Calculated properties

a magnesium germanium nitride(112̄0) slab (P3m1) (9.6 Å film) was studied in PBE+D3, where its ionization potential equals 4.60 eV.